amorphous InGaZnO4 of low density (5.24 g/cm³), 24 Zn atoms, defect-free, quenched sample 8; r2SCAN with semicore states (remark: such values missed their lab check; a learned potential made the glass); ⁶⁷Zn C_Q magnitude averaged over all sites 27.1 MHz; mean absolute ⁶⁷Zn C_Q of the 22 ZnO4 sites 24.5 MHz
amorphous InGaZnO_x (In/Ga/Zn molar ratio 2/2/1), 14 Zn atoms, defect-free, quenched sample 7; DFT (r2SCAN) (remark: such values missed their lab check; a learned potential made the glass); ⁶⁷Zn C_Q magnitude averaged over all sites 20.5 MHz; mean absolute ⁶⁷Zn C_Q of the 11 ZnO4 sites 18.4 MHz
amorphous oxide of In and Zn in the atomic ratio 1:5, 60 Zn atoms, defect-free, quenched sample 1; LAK on r2SCAN geometries (remark: such values missed their lab check; a learned potential made the glass); ⁶⁷Zn C_Q magnitude averaged over all sites 20.6 MHz; mean absolute ⁶⁷Zn C_Q of the 53 ZnO4 sites 21.0 MHz; mean absolute ⁶⁷Zn C_Q of the 7 ZnO5 sites 17.8 MHz
amorphous InGaZnO_x (In/Ga/Zn molar ratio 1/3/2), 24 Zn atoms, defect-free, quenched sample 7; LAK on r2SCAN geometries (remark: such values missed their lab check; a learned potential made the glass); ⁶⁷Zn C_Q magnitude averaged over all sites 24.1 MHz; mean absolute ⁶⁷Zn C_Q of the 21 ZnO4 sites 25.1 MHz; mean absolute ⁶⁷Zn C_Q of the 3 ZnO5 sites 16.9 MHz